Computed values

low-density a-InGaZnO4 (ρ = 4.75 g/cm³), O atom (bonded to 2 Ga and 1 Zn; 3.08 Å from the defect) at an O vacancy (charge 0; the missing O was bonded to 2 In and 1 Ga; nearest metals In at 1.7 Å, Ga at 1.7 Å, In at 1.8 Å, Zn at 3.4 Å and In at 3.8 Å) by DFT-r2SCAN (remark: not checked against measurements; a learned potential made the glass; with the core hole its sign may differ) => initial-state O 1s core-level binding energy shift relative to the O average in the defect-free film 0.15 eV, initial-state contribution to the O 1s binding energy shift, referenced to the same atom with no defect present 0.06 eV